Within DD-RSH-CAM, Be on Ti's site in Pb2ZrTiO6 (R3m) is found to have a shortest Be–O bond length, q = 0 of 1.55 Å, a Be displacement from the ideal lattice site, charge state 0 of 0.95 Å, a shortest Be–O bond length, q = -2 of 1.57 Å and a Be displacement from the ideal lattice site, charge state -2 of 0.90 Å.
Within HSE06 hybrid DFT, Be on Zr's site in HfZrO4 (P-1) (an ordered alloy) (remark: this charge state isn't settled) is found to have a shortest Be–O bond length, q = +2 of 1.57 Å, a Be displacement from the ideal lattice site, charge state +2 of 1.12 Å, a shortest Be–O bond length, q = +1 of 1.53 Å, a Be displacement from the ideal lattice site, charge state +1 of 1.24 Å, a shortest Be–O bond length, q = -2 of 1.53 Å and a Be displacement from the ideal lattice site, charge state -2 of 1.05 Å.